Calculated properties

crystal, symmetry, theory, result
SrMgSn2Se4, Cmmm, DFT (r2SCAN), formation enthalpy -1.1 eV atom⁻¹
tetragonal intermetallic Co9ZnGa2, P4/mmm, PET-OMat-S (machine-learned potential), volume per atom 12 Å3/atom